niningerite (MgS) / r2SCAN / per-axis u_rms of Mg at T = 0 K: 5.9 pm / per-axis u_rms of Mg at T = 300 K: 9.7 pm / per-axis u_rms of S at T = 0 K: 5.1 pm / per-axis u_rms of S at T = 300 K: 8.4 pm
Sr2ZnS3 [Pnma] / r2SCAN / per-axis u_rms of S at T = 0 K: 5.3 pm / per-axis u_rms of S at T = 300 K: 9.5 pm / per-axis u_rms of Zn at T = 0 K: 4.6 pm / per-axis u_rms of Zn at T = 300 K: 9.9 pm / per-axis u_rms of Sr at T = 0 K: 4.4 pm / per-axis u_rms of Sr at T = 300 K: 10.0 pm
Y3CuGeS7 [P63] / r2SCAN / per-axis u_rms of S at T = 0 K: 5.1 pm / per-axis u_rms of S at T = 300 K: 8.9 pm / per-axis u_rms of Cu at T = 0 K: 5.0 pm / per-axis u_rms of Cu at T = 300 K: 11.0 pm / per-axis u_rms of Ge at T = 0 K: 4.0 pm / per-axis u_rms of Ge at T = 300 K: 8.1 pm
BaSrZnP2 [Cmc21] / r2SCAN / per-axis u_rms of P at T = 0 K: 5.2 pm / per-axis u_rms of P at T = 300 K: 9.3 pm / per-axis u_rms of Zn at T = 0 K: 5.0 pm / per-axis u_rms of Zn at T = 300 K: 11.4 pm / per-axis u_rms of Sr at T = 0 K: 4.2 pm / per-axis u_rms of Sr at T = 300 K: 9.4 pm
stannite Cu2CdGeS4 / r2SCAN / per-axis u_rms of Cd at T = 0 K: 4.6 pm / per-axis u_rms of Cd at T = 300 K: 12.1 pm
ZrS3 [P21/m] / r2SCAN / per-axis u_rms of S at T = 0 K: 5.2 pm / per-axis u_rms of S at T = 300 K: 9.6 pm / per-axis u_rms of Zr at T = 0 K: 3.6 pm / per-axis u_rms of Zr at T = 300 K: 7.8 pm
half-Heusler YNiBi [F-43m] / r2SCAN / per-axis u_rms of Ni at T = 0 K: 4.5 pm / per-axis u_rms of Ni at T = 300 K: 8.6 pm / per-axis u_rms of Y at T = 0 K: 3.7 pm / per-axis u_rms of Y at T = 300 K: 7.6 pm / per-axis u_rms of Bi at T = 0 K: 3.0 pm / per-axis u_rms of Bi at T = 300 K: 7.2 pm
ZrP2S6 [P42/m] / r2SCAN / per-axis u_rms of P at T = 0 K: 4.8 pm / per-axis u_rms of P at T = 300 K: 11.2 pm / per-axis u_rms of S at T = 0 K: 5.8 pm / per-axis u_rms of S at T = 300 K: 13.3 pm / per-axis u_rms of Zr at T = 0 K: 4.2 pm / per-axis u_rms of Zr at T = 300 K: 11.2 pm
RaGaSiH [P3m1] / r2SCAN / per-axis u_rms of H at T = 0 K: 13.3 pm / per-axis u_rms of H at T = 300 K: 15.2 pm / per-axis u_rms of Si at T = 0 K: 5.4 pm / per-axis u_rms of Si at T = 300 K: 9.5 pm / per-axis u_rms of Ga at T = 0 K: 4.4 pm / per-axis u_rms of Ga at T = 300 K: 9.2 pm
wurtzite ZnSe [P63mc] / r2SCAN / per-axis u_rms of Zn at T = 0 K: 4.8 pm / per-axis u_rms of Zn at T = 300 K: 11.2 pm / per-axis u_rms of Se at T = 0 K: 4.2 pm / per-axis u_rms of Se at T = 300 K: 9.7 pm
CuGaTeSe [Cc] / r2SCAN / per-axis u_rms of Cu at T = 0 K: 5.2 pm / per-axis u_rms of Cu at T = 300 K: 12.4 pm / per-axis u_rms of Ga at T = 0 K: 4.4 pm / per-axis u_rms of Ga at T = 300 K: 10.2 pm / per-axis u_rms of Se at T = 0 K: 4.2 pm / per-axis u_rms of Se at T = 300 K: 9.7 pm
cristobalite-like GeSe2 [I-42d] / r2SCAN / per-axis u_rms of Ge at T = 0 K: 4.3 pm / per-axis u_rms of Ge at T = 300 K: 11.3 pm / per-axis u_rms of Se at T = 0 K: 4.8 pm / per-axis u_rms of Se at T = 300 K: 13.0 pm